Computed values

We ran DFT-r2SCAN on KGaCr2O8 [P-3] and found that its formation energy is -2.0 eV per atom.